1. triclinic C<sub>4</sub>H<sub>12</sub>N<sub>4</sub>O<sub>7</sub>Zn [P-1]: r2SCAN+rVV10 m<sub>e</sub>* (DOS) 13 mₑ, effective conduction band density of states (300 K) 1.2e+21 cm^-3, gap to the next-higher conduction band 0.03 eV, hole effective mass 7.5 mₑ, hole density-of-states effective mass 6.8 mₑ, hole effective density of states (Nv) at 300 K 4.5e+20 cm^-3
2. MgIn2F4 [C2/c]: r2SCAN m<sub>e</sub>* (DOS) 2.0 mₑ, effective conduction band density of states (300 K) 7e+19 cm^-3, gap to the next-higher conduction band 0.67 eV, hole effective mass 0.68 mₑ, hole density-of-states effective mass 1.1 mₑ, hole effective density of states (Nv) at 300 K 3e+19 cm^-3
3. KCuGa2Cl8 [P-3]: r2SCAN+rVV10 m<sub>e</sub>* (DOS) 0.48 mₑ, effective conduction band density of states (300 K) 8.4e+18 cm^-3, gap to the next-higher conduction band 0.82 eV, hole effective mass 29 mₑ, hole density-of-states effective mass 29 mₑ, hole effective density of states (Nv) at 300 K 3.9e+21 cm^-3
4. BaAmCl6 [R-3]: r2SCAN+rVV10 m<sub>e</sub>* (DOS) 11 mₑ, effective conduction band density of states (300 K) 8.6e+20 cm^-3, energy difference from the first conduction band to the next with the same spin 0.00 eV, energy separation to the opposite-spin conduction band minimum 2.18 eV, hole effective mass 6.3 mₑ, hole density-of-states effective mass 6.6 mₑ
5. SrCaSe2 [P63/mmc]: r2SCAN+rVV10 m<sub>e</sub>* (DOS) 1.1 mₑ, effective conduction band density of states (300 K) 3e+19 cm^-3, gap to the next-higher conduction band 0.66 eV, hole effective mass 0.55 mₑ, hole density-of-states effective mass 1.0 mₑ, hole effective density of states (Nv) at 300 K 2.6e+19 cm^-3
6. triclinic barium copper zinc fluoride (BaCuZn<sub>2</sub>F<sub>8</sub>) [P-1]: r2SCAN m<sub>e</sub>* (DOS) 13 mₑ, effective conduction band density of states (300 K) 1.2e+21 cm^-3, energy difference from the first conduction band to the next with the same spin 2.07 eV, energy separation to the opposite-spin conduction band minimum 2.09 eV, hole effective mass 6.6 mₑ, hole density-of-states effective mass 12 mₑ
7. Rb2LiInP2 [Ibam]: r2SCAN+rVV10 m<sub>e</sub>* (DOS) 0.22 mₑ, effective conduction band density of states (300 K) 2.6e+18 cm^-3, gap to the next-higher conduction band 0.04 eV, hole effective mass 0.91 mₑ, hole density-of-states effective mass 1.2 mₑ, hole effective density of states (Nv) at 300 K 3.2e+19 cm^-3
8. Na2V(SO4)F3 [P-1]: r2SCAN+U m<sub>e</sub>* (DOS) 16 mₑ, effective conduction band density of states (300 K) 1.6e+21 cm^-3, energy difference from the first conduction band to the next with the same spin 1.34 eV, energy separation to the opposite-spin conduction band minimum 0.14 eV, hole density-of-states effective mass 18 mₑ, hole effective density of states (Nv) at 300 K 1.9e+21 cm^-3
9. triclinic C<sub>11</sub>H<sub>10</sub>O<sub>4</sub> [P-1]: r2SCAN+rVV10 m<sub>e</sub>* (DOS) 11 mₑ, effective conduction band density of states (300 K) 9.3e+20 cm^-3, gap to the next-higher conduction band 0.09 eV, hole effective mass 10 mₑ, hole density-of-states effective mass 7.8 mₑ, hole effective density of states (Nv) at 300 K 5.5e+20 cm^-3
10. triclinic thallium mercury aluminum bromide (TlHg<sub>2</sub>AlBr<sub>4</sub>) [P1]: r2SCAN+rVV10 m<sub>e</sub>* (DOS) 1.4 mₑ, effective conduction band density of states (300 K) 4.3e+19 cm^-3, gap to the next-higher conduction band 0.60 eV, hole effective mass 1.1 mₑ, hole density-of-states effective mass 1.7 mₑ, hole effective density of states (Nv) at 300 K 5.4e+19 cm^-3
11. triclinic LiCmW<sub>2</sub>O<sub>8</sub> [P-1]: r2SCAN m<sub>e</sub>* (DOS) 9.3 mₑ, effective conduction band density of states (300 K) 7.1e+20 cm^-3, energy difference from the first conduction band to the next with the same spin 0.25 eV, hole effective mass 3.5 mₑ, hole density-of-states effective mass 6.9 mₑ, hole effective density of states (Nv) at 300 K 4.6e+20 cm^-3
12. NiCr2S4 [C2/m]: r2SCAN m<sub>e</sub>* (DOS) 1.8 mₑ, effective conduction band density of states (300 K) 6.1e+19 cm^-3, energy difference from the first conduction band to the next with the same spin 0.27 eV, hole effective mass 1.3 mₑ, hole density-of-states effective mass 1.9 mₑ, hole effective density of states (Nv) at 300 K 6.7e+19 cm^-3
13. monoclinic calcium tellurate [P2/c]: r2SCAN m<sub>e</sub>* (DOS) 0.55 mₑ, effective conduction band density of states (300 K) 1e+19 cm^-3, gap to the next-higher conduction band 1.89 eV, hole effective mass 3.8 mₑ, hole density-of-states effective mass 4.1 mₑ, hole effective density of states (Nv) at 300 K 2.1e+20 cm^-3
14. monoclinic potassium hexachlorostannate: r2SCAN+rVV10 m<sub>e</sub>* (DOS) 0.69 mₑ, effective conduction band density of states (300 K) 1.4e+19 cm^-3, gap to the next-higher conduction band 0.70 eV, hole effective mass 3.3 mₑ, hole density-of-states effective mass 8.1 mₑ, hole effective density of states (Nv) at 300 K 5.8e+20 cm^-3
15. monoclinic calcium bismuth chromium oxide (CaBiCrO<sub>5</sub>) [P2<sub>1</sub>/c]: r2SCAN+U m<sub>e</sub>* (DOS) 5.2 mₑ, effective conduction band density of states (300 K) 3e+20 cm^-3, energy difference from the first conduction band to the next with the same spin 0.00 eV, energy separation to the opposite-spin conduction band minimum 0.90 eV, hole effective mass 10 mₑ, hole density-of-states effective mass 5.6 mₑ
16. Rb6SnCl8 [R-3]: r2SCAN+rVV10 m<sub>e</sub>* (DOS) 6.4 mₑ, effective conduction band density of states (300 K) 4e+20 cm^-3, gap to the next-higher conduction band 0.06 eV, hole effective mass 23 mₑ, hole density-of-states effective mass 9.5 mₑ, hole effective density of states (Nv) at 300 K 7.4e+20 cm^-3
17. rhombohedral bismuth scandate [R3m]: r2SCAN m<sub>e</sub>* (DOS) 1.1 mₑ, effective conduction band density of states (300 K) 2.7e+19 cm^-3, gap to the next-higher conduction band 1.84 eV, hole effective mass 1.7 mₑ, hole density-of-states effective mass 1.8 mₑ, hole effective density of states (Nv) at 300 K 6e+19 cm^-3
18. rhombohedral actinium osmium oxide (Ac<sub>6</sub>OsO<sub>12</sub>) [R-3]: r2SCAN m<sub>e</sub>* (DOS) 6.3 mₑ, effective conduction band density of states (300 K) 4e+20 cm^-3, energy difference from the first conduction band to the next with the same spin 2.70 eV, energy separation to the opposite-spin conduction band minimum 0.59 eV, hole effective mass 10 mₑ, hole density-of-states effective mass 6.2 mₑ
19. triclinic C<sub>8</sub>H<sub>12</sub>F<sub>6</sub>N<sub>4</sub>O<sub>6</sub>S<sub>2</sub>Zn [P-1]: r2SCAN+rVV10 m<sub>e</sub>* (DOS) 11 mₑ, effective conduction band density of states (300 K) 9.3e+20 cm^-3, gap to the next-higher conduction band 0.09 eV, hole effective mass 23 mₑ, hole density-of-states effective mass 11 mₑ, hole effective density of states (Nv) at 300 K 9.1e+20 cm^-3
20. monoclinic Mg(VO)<sub>2</sub>(PO<sub>4</sub>)<sub>2</sub> [C2/m]: r2SCAN+U m<sub>e</sub>* (DOS) 16 mₑ, effective conduction band density of states (300 K) 1.6e+21 cm^-3, energy difference from the first conduction band to the next with the same spin 0.02 eV, hole effective mass 44 mₑ, hole density-of-states effective mass 19 mₑ, hole effective density of states (Nv) at 300 K 2.2e+21 cm^-3
21. monoclinic copper magnesium vanadium oxide (CuMgV<sub>2</sub>O<sub>7</sub>) [P2/c]: r2SCAN m<sub>e</sub>* (DOS) 7.9 mₑ, effective conduction band density of states (300 K) 5.6e+20 cm^-3, energy difference from the first conduction band to the next with the same spin 0.15 eV, hole effective mass 40 mₑ, hole density-of-states effective mass 16 mₑ, hole effective density of states (Nv) at 300 K 1.6e+21 cm^-3
22. NH4Fe(HCO2)Cl2 [C2/c]: r2SCAN+U+rVV10 m<sub>e</sub>* (DOS) 6.5 mₑ, effective conduction band density of states (300 K) 4.2e+20 cm^-3, energy difference from the first conduction band to the next with the same spin 0.07 eV, energy separation to the opposite-spin conduction band minimum 0.70 eV, hole effective mass 31 mₑ, hole density-of-states effective mass 19 mₑ
23. RbK4Np3O12 [Im-3m]: r2SCAN m<sub>e</sub>* (DOS) 29 mₑ, effective conduction band density of states (300 K) 4e+21 cm^-3, energy difference from the first conduction band to the next with the same spin 0.45 eV, hole density-of-states effective mass 31 mₑ, hole effective density of states (Nv) at 300 K 4.2e+21 cm^-3, energy separation to the next valence band of the same spin 0.60 eV
24. Ba2CdAs2 [Cmc21]: r2SCAN+rVV10 m<sub>e</sub>* (DOS) 0.18 mₑ, effective conduction band density of states (300 K) 1.9e+18 cm^-3, gap to the next-higher conduction band 0.77 eV, hole effective mass 0.47 mₑ, hole density-of-states effective mass 0.54 mₑ, hole effective density of states (Nv) at 300 K 9.9e+18 cm^-3